{"compound": "BaSr2CaSn2Ti2O12", "space_group": "R3m", "method": "rigid-ion Morse (force field)", "lowest zone-centre optic mode frequency (negative when imaginary) [1/cm]": -116.4}
{"compound": "CdSiSe", "space_group": "P3m1", "system": "at 1 GPa", "method": "r²SCAN", "remark": "doubtful", "cell length a [Å]": 3.703}
{"compound": "Mg2CuGaSe4", "space_group": "I-4", "system": "at 6 GPa", "method": "GGA-PBEsol", "calculated bandgap energy [eV]": 1.38}
{"compound": "Cu5S", "space_group": "C2/m", "method": "r²SCAN", "lowest zone-centre optic mode frequency (negative when imaginary) [1/cm]": -124.8}
{"compound": "C12H12Br2Cl2AuN2", "space_group": "P-1", "method": "BEEF-vdW", "calculated bandgap energy [eV]": 0.00}
{"compound": "TiCo2NiSi5", "space_group": "P3m1", "system": "+0.8% uniaxial strain along [11-20]", "method": "MACE-MPA-0 (machine-learned potential)", "strain-induced change in total energy [meV atom⁻¹]": 0.447, "uniaxial stress (+ tensile, − compressive) [GPa]": 1.308}
{"compound": "In4SiO8", "space_group": "C2/m", "system": "on the lattice of Y4SiO8", "method": "r²SCAN", "remark": "doubtful", "orientationally averaged effective hole mass (harmonic average) [m₀]": 5.093}
{"compound": "KSbSeTe", "space_group": "R3m", "method": "HSE", "volume per atom [Å^3/atom]": 32.3}
{"compound": "Pd3Fe7", "space_group": "C2/m", "system": "no spin", "method": "HSEsol", "near-Fermi-level density of states (DOS, window half-width ≈ 0.4 eV) [states/eV per atom]": 0.772}
{"compound": "Cu4CdHgBr8", "space_group": "Amm2", "method": "r²SCAN", "electron effective mass m* [m₀]": 0.24}
{"compound": "In2Al6N5As3", "space_group": "P3m1", "method": "PET-OMAD-S (machine-learned potential)", "bulk modulus B [GPa]": 85}
{"compound": "CdMnOS", "space_group": "Pmmn", "system": "spins 90° spiral", "method": "GGA-PBEsol", "average nearest-neighbour interatomic distance [Å]": 2.293}